Computed values

vdW-DF2 run on LuAlB2O6 (R-3), Cd_{Al} defect, 1 in every 4 substituted finished: net spin moment of the cell = 0.999 μB, largest spin moment on one atom = 0.083 μB
MACE-MPA-0 (machine-learned potential) run on ZnHgGe2P2As2 (P1) finished: volume = 23.1 Å³ per atom
PBEsol run on La6Al7 (R-3m) finished: density of states within about 0.4 eV of the Fermi level = 0.727 states/eV per atom
PBEsol+DMFT run on Cs2TlMnCl6 (Fm-3m) finished: largest lasting moment of a d shell in the paramagnet = 4.465 μB, largest instantaneous moment of a d shell = 4.535 μB
r2SCAN run on Sr4Au3Bi (I4/mmm), Pd substituting for Au (site 1 of 2), 1 in 15 finished: substitution energy = 0.72 eV
r2SCAN run on Fr2MgSe2 (Ibam) finished: hole mass (harmonic mean over directions) = 1.399 m_e
r2SCAN run on YScSn(001) surface (P4/nmm), t_film = 8.1 Å finished: mean distance to the nearest neighbour = 3.131 Å, distance between the film's outermost nuclei = 5.406 Å, shortest distance between two atoms = 3.114 Å
r2SCAN run on Hf6CuTe2, (10-10) film, approximately 13 Å thick, indexed in the ordered unit cell, with Ti on the outermost Hf sites finished: net magnetic moment = 0.27 μB per atom
PET-OMat-S (machine-learned potential) run on ordered Bi3Te3.5S0.5 (Cm) (remark: doubtful: it includes the strain energy of another functional's geometry) finished: formation energy = -0.16 eV per atom
GW (G₀W₀@r2SCAN) run on Zr2N2O (Immm), under +3% of biaxial strain in the (100) plane (on the ordered crystal's own axes) finished: calculated widest gap near the Fermi level = 2.891 eV, calculated gap between filled and empty levels = 2.891 eV
LDA run on SrIrSi (P213) finished: density of states within about 0.4 eV of the Fermi level = 0.593 states/eV per atom
LDA run on IrCu, (100) film, ~11 Å thick ({111} of the parent cubic lattice), outermost Cu replaced by Pt finished: density of states within about 0.2 eV of the Fermi level = 1.152 states/eV per atom
HSE06 run on Ti2Mo3Si4 (P21/c), In substituting for Si (next to 4 Mo, 1 Si and 4 Ti), 1 in 16 finished: substitution energy = 2.23 eV
LDA run on Mg4Bi3 (I-43d), Ag_{Mg} defect, Ag doping level: 12.5% finished: density of states within about 0.4 eV of the Fermi level = 0.513 states/eV per atom
PBEsol run on La5Ru3Al2 (I213), Fe_{Ru} defect, 1 in every 12 substituted (remark: doubtful: the moment doesn't fit the electron count, so bands are partly filled on this k-mesh) finished: net spin moment of the cell = 0.744 μB, largest spin moment on one atom = 0.038 μB
HSE06 run on TiTaMnIr, (110) film, approx. thickness 9 Å, Pt instead of the outermost Ir finished: calculated band gap = 0.00 eV